First-principles data

indium(III) phosphide in #216, ordered B-for-In substitution (1 per 8 In sites), neutral In7BP8 supercell, space group F-43m, uniaxial tension along [111], all other stress components relaxed / RPBE (remark: the structure may change to another form before the highest stress) / true stress at 4.7% tensile strain: 1.26 GPa / true stress at 7.2% tensile strain: 2.74 GPa / true stress at 9.7% tensile strain: 4.27 GPa / true stress at 12.2% tensile strain: 5.59 GPa / true stress at 14.7% tensile strain: 6.67 GPa / true stress at 17.2% tensile strain: 7.47 GPa
individual palladium adatom on the surface of monolayer 1T-ZrS2 / DFT-PBEsol (remark: the same calculation in r2SCAN+rVV10 missed its lab check on barriers) / hopping diffusion barrier E_hop along the lowest-barrier direction: 0.933 eV
amorphous In-Zn oxide (In:Zn = 1:3), O atom (neighbours Zn at 1.89 Å (which has 3 O), Zn at 2.07 Å (4 O), In at 2.17 Å (6 O), In at 2.26 Å (5 O); 2.56 Å from the defect) at an O vacancy (charge +2; the missing O was bonded to 1 In and 3 Zn; nearest metals Zn at 2.2 Å, Zn at 2.2 Å, In at 2.6 Å, Zn at 2.6 Å and Zn at 3.5 Å) / r²SCAN ΔSCF (remark: not checked against measurements; a learned potential made the glass; without the cell's charged background, about 0.2 eV higher per unit of positive charge) / O 1s core-level binding energy shift relative to the O average in the defect-free film: 0.51 eV
gas-phase dissociative ionization e⁻ + GeCl2(PMe3) → GeCl2 + PMe3⁺ + 2 e⁻ / CCSD(T)//ωB97X-D3(BJ) (remark: not checked against measurements) / 0 K thermochemical limit for the reaction: 8.94 eV
HfZrO4 in Pc, C on O's site next to Si on Hf's site, polar orthorhombic phase, Hf and Zr in alternate (001) planes, charge -1, spin 1/2, on the O site with 2 Hf and 2 Zr at a mean 2.19 Å, about C1 symmetry, nucleus: Si with 3 O at 1.67 to 1.74 Å and 1 C at 1.87 Å, part of the defect, 1.87 Å from the atom with the most spin / hybrid DFT (HSE06) (remark: this charge is never the stable one; the isotropic part lacks core polarization) / ²⁹Si isotropic hf coupling (Axx + Ayy + Azz)/3: 44.0 MHz / anisotropic ²⁹Si hyperfine constant b (A∥ = a + 2b): 1.04 MHz
amorphous SiO2 with 4.1 OH/nm², gain peak (mostly the antisymmetric C-H stretch of CH3 bonded to O) in the infrared difference spectrum (after less before, reacting groups only, field normal to the surface, 20 cm-1 line width) of the step O-H* + Si(nPr)(OMe)3 → O-Si(OMe)3* + C3H8, simulation cell of 1.5 nm² / r²SCAN+rVV10 (remark: such values missed their lab check in r2SCAN+rVV10; one small patch, and a learned potential made the glass; the product may have lower forms) / harmonic frequency ω: 3111 cm-1
clean wz-ZnO(10-10) surface, ordered monolayer of the amine C8H19N (R-NH2 → RNH2*, R = octyl) / BEEF-vdW on rev-vdW-DF2 geometries (remark: not checked against measurements; a small difference, which magnifies errors) / ΔE per added molecule (2.98 → 3.98 molecules/nm², ΔE < 0 favorable): -1.2 eV / ΔE per added molecule (3.98 → 4.47 molecules/nm², ΔE < 0 favorable): -0.5 eV
oxygen vacancy near the SiO2/Ge(001) interface, d = 0.7 Å from interface 2 into a-SiO2, first shell 1 Ge / 1 Si / TASK (remark: one site in one model; the same calculation in HSE06 missed its lab check) / effective correlation energy U_eff at charge state +1: -1.23 eV